Simulation summary

monoclinic Pu3HgCs2O12 (No. 12); HSE06; computed bandgap energy: 2.39 eV